DFT results

rev-vdW-DF2 gives the elementary step cyclo[CCHCH₂CH(O)CHCH]* → cyclo[CCHCHCH(O)CHCH]* + H* on the Ru(10-15) surface a C-H bond length in the transition state (breaking bond) of 1.39 Å, a magnitude of the imaginary vibrational wavenumber at the saddle point, slab kept rigid of 515 cm⁻¹, a net QTAIM charge on the adsorbate in the transition state of -1.02 e and a zero-point energy correction to the forward activation energy of -0.12 eV.